Computed values

formula	space group	theory	number of 4s electrons per gallium atom in filled states	gallium 4s band centre (filled states only, Fermi level at zero) [eV]	number of 4p electrons per gallium atom in filled states	gallium 4p band centre (filled states only, Fermi level at zero) [eV]	number of 4s electrons per germanium atom in filled states	germanium 4s band centre (filled states only, Fermi level at zero) [eV]
La2Au4GaGe3	P-4m2	DFT-r2SCAN	1.3	-6.43	2.2	-3.44	1.5	-8.87